DFT-HSE06 predicts that a neutral P vacancy (next to 6 Hf and 3 Ti) in HfTiP [P31m] (27-atom cell, from the pure elements) (remark: doubtful: it includes the strain energy of another functional's geometry) has an E_f of 4.84 eV. DFT (LDA) gives a neutral missing copper atom (v_Cu) in monoclinic CaCu4In8 [C2/m] (26 atoms per supercell, pure elements as reference) (remark: doubtful: it includes the strain energy of another functional's geometry) an E_f of -0.11 eV. DFT-PBEsol gives a neutral missing niobium atom (v_Nb) in triclinic NbS2F2 [P-1] (30 atoms per supercell, pure elements as reference) (remark: doubtful: it includes the strain energy of another functional's geometry) an E_f of 5.42 eV. DFT-HSE06 predicts that a neutral copper interstitial (Cu_i) in orthorhombic K2CdSn [Cmcm] (32 atoms per supercell, pure elements as reference) (remark: doubtful: it includes the strain energy of another functional's geometry) has an E_f of 1.29 eV. AM05 predicts that the neutral hydrogen self-interstitial (H_i) in cubic K3TeH [Pm-3m] (40 atoms per supercell, pure elements as reference) (remark: doubtful: it includes the strain energy of another functional's geometry) has an E_f of 1.64 eV. OFR2 gives a neutral platinum-on-palladium antisite defect (Pt_Pd) in orthorhombic PtPdAl [Pnma] (24 atoms per supercell, pure elements as reference) (remark: doubtful: it includes the strain energy of another functional's geometry) an E_f of -0.05 eV. HSE06+D3(BJ) gives a neutral missing oxygen atom (v_O) (site 3 of 4) in monoclinic O2I [P21/c] (24-atom supercell, O-rich conditions) (remark: doubtful: it includes the strain energy of another functional's geometry) an E_f of 0.91 eV. r²SCAN+rVV10 gives a neutral missing silicon atom (v_Si) in orthorhombic Pd4Ni2Ge2Si [Amm2] (36 atoms per supercell, pure elements as reference) an E_f of 3.49 eV.